| crystal | space group | functional | electronic density of states near the Fermi level (within about 0.2 eV) [states/eV per atom] |
|---|---|---|---|
| RuSi₃Sr | I4mm, tetragonal | HSEsol | 0.377 |